BAs, sheet | HSEsol | ionization potential (IP) 5.23 eV
Rb3TiF7 [P4/mbm], +0.5% biaxial strain in the (001) plane | DFT (PBE) | lattice parameter a 8.339 Å | lattice parameter c 6.019 Å | crystallographic density D_x 3.470 g/cm3 | average nearest-neighbour interatomic distance 2.265 Å | shortest Rb nearest-neighbour distance 2.830 Å | longest center-to-vertex distance in the Rb coordination polyhedron 3.132 Å [experimental value: unstrained Rb3TiF7 (K3SiF7 type, P4/mbm): a = 8.202, c = 5.979 Å; unstrained Rb3TiF7 (phase not stated): density 3.63 g/cm³]
Zn2SeTe [R3m], +1.5% biaxial strain in the (0001) plane, other dimensions held | Stillinger-Weber (force field) | E_strain 6.441 meV atom⁻¹ | average of the two in-plane principal stresses (tension taken as positive) 2.542 GPa
Ga2TeSe [R3m] | PBE+D3(BJ) | cell volume per atom 27.2 Å3/atom
Ca2TiSiO6 [P4/mmm] | HSE06 hybrid DFT | calculated min. direct gap 4.037 eV
Ga2PAs [Pmn21], -1% biaxial strain in the (001) plane | r2SCAN meta-GGA | lattice parameter a 3.894 Å | b lattice parameter 7.785 Å | lattice parameter c 5.596 Å | crystallographic density D_x 4.804 g/cm3 | average nearest-neighbour interatomic distance 2.372 Å | shortest Ga nearest-neighbour distance 2.352 Å
In2SbF [P-6m2] | r2SCAN+rVV10 | calculated E_gap 0.00 eV
CsGaS2-mC16, +2.4% biaxial strain in the (001) plane | DFT-LDA (remark: doubtful: it includes the strain energy of another functional's geometry) | E_strain 14.66 meV atom⁻¹